{"formula": "tetragonal Ti-V-Sn compound TiVSn4", "sg": "I4/mcm, no. 140", "xc": "r²SCAN", "elastic constant (C11) [GPa]": 131, "elastic constant (C12) [GPa]": 57.9, "elastic constant (C13) [GPa]": 49.8, "elastic constant (C33) [GPa]": 141, "elastic constant (C44) [GPa]": 48.4, "elastic constant (C66) [GPa]": 53.6}
{"formula": "Y6Au5Sn", "sg": "Cmmm", "case": "119Sn Mössbauer spectrum", "xc": "r²SCAN", "isomer shift against CaSnO3 or SnO2 (Sn) [mm/s]": 1.95, "quadrupole splitting (Sn) [mm/s]": 0.27, "field gradient Vzz (Sn) [×10²¹ V/m²]": -3.25, "field gradient's asymmetry (Sn)": 0.25}
{"formula": "orthorhombic Nb-Ir-Au compound Nb12IrAu3", "sg": "Pmmm, no. 47", "xc": "r²SCAN", "volume [Å³/atom]": 17.6}
{"formula": "orthorhombic La-Cu-Al compound LaCu4Al", "sg": "Cmmm, no. 65", "xc": "r²SCAN", "shear modulus [GPa]": 43.7, "Young's modulus [GPa]": 115, "Poisson ratio": 0.32, "density [g/cm³]": 7.17, "hydrostatic bulk modulus [GPa]": 103, "universal anisotropy index": 0.18}
{"formula": "FeVTe2", "sg": "P21/c", "xc": "r2SCAN+rVV10", "energy above hull [meV/atom]": 49, "cohesive energy [eV/atom]": 4.08, "density [g/cm³]": 6.32, "formation energy with spin-orbit coupling [eV/atom]": -0.354}
{"formula": "tetragonal Nb-Rh-Pd compound NbRh2Pd", "sg": "P4/mmm, no. 123", "xc": "r²SCAN", "resistivity times mean free path along worst axis [×10⁻¹⁶ Ω m²]": 10.6}
{"formula": "tetragonal strontium europium fluoride (SrEuF4)", "sg": "P4/mmm, no. 123", "xc": "r²SCAN", "volume [Å³/atom]": 16.3}
{"formula": "tetragonal Ho-Cr-Al compound HoCr4Al8", "sg": "I4/mmm, no. 139", "xc": "r²SCAN", "plasma frequency [eV]": 2.14, "rms Fermi velocity [×10⁵ m/s]": 3.23, "resistivity times mean free path [×10⁻¹⁶ Ω m²]": 36.6, "lowest plasma frequency [eV]": 1.56, "highest plasma frequency [eV]": 2.38, "resistivity times mean free path along best axis [×10⁻¹⁶ Ω m²]": 30.3}
{"formula": "cubic palladium platinum silver antimonide (PdPtAgSb)", "sg": "F-43m, no. 216", "xc": "HSE", "calculated band gap [eV]": 0.00}
{"formula": "GaPSe4", "sg": "P222", "xc": "r2SCAN+rVV10", "hole mass (along b) [m_e]": 0.99, "hole mass (along c) [m_e]": 1.5, "hole mass (along a) [m_e]": 2.4}
{"formula": "YPdGe2", "sg": "Cmcm", "xc": "r²SCAN", "colour CIELAB (L*)": 78, "colour CIELAB (a*)": -4, "colour CIELAB (b*)": 5, "colour CIELAB (C*)": 6}
{"formula": "tetragonal Co-Ni-Cu compound Co2NiCu", "sg": "P4mm, no. 99", "xc": "r²SCAN", "plasma frequency [eV]": 6.71, "rms Fermi velocity [×10⁵ m/s]": 5.93, "resistivity times mean free path [×10⁻¹⁶ Ω m²]": 7.87, "lowest plasma frequency [eV]": 6.57, "highest plasma frequency [eV]": 6.78, "resistivity times mean free path along best axis [×10⁻¹⁶ Ω m²]": 7.22}